Calculated properties

methylated amorphous SiO2 (a model of SiOCH), with 2.8 Si-CH3 and 1.4 OH per nm², reaction O-H* + Ru(EtCp)2 → O-Ru(EtCp)* + EtCpH (Ru(EtCp)2 = bis(ethylcyclopentadienyl)ruthenium) at a full inhibitor layer of 1,3-diisopropylimidazol-2-ylidene (bound by IiPr + H* → C9H17N2*; 0.7 per nm²), 1.45 nm² cell
functional: r2SCAN+rVV10
remark: not checked against measurements; one patch of a glass that a learned potential made; the slab may have a lower form
apparent activation energy relative to the separated reactants: 2.07 eV
activation energy E_a referenced to the adsorbed state: 2.92 eV
transition-state energy difference between the inhibited and uninhibited surfaces (inhibited − uninhibited, each at its best site): 0.89 eV
ΔE_rxn (separated reactants → adsorbed products): 1.32 eV
reaction energy to the fully separated products, referenced to the separated reactants: 2.73 eV

bare TiN(100), reaction Ru(dmbd)(CO)3 → Ru(CO)3* + dmbd* (Ru(dmbd)(CO)3 = tricarbonyl(2,3-dimethylbutadiene)ruthenium) at a full inhibitor layer of trimethoxy(propyl)silane (bound by Si(nPr)(OMe)3 → SiC5H13O2* + CH3O*; 1.7 per nm²), less one molecule per cell,, 1.78 nm² cell
functional: rev-vdW-DF2//r2SCAN+rVV10
remark: not checked against measurements; an unconfirmed saddle
apparent activation energy relative to the separated reactants: -0.10 eV
activation energy E_a referenced to the adsorbed state: 1.07 eV
transition-state energy difference between the inhibited and uninhibited surfaces (inhibited − uninhibited, each at its best site): 0.39 eV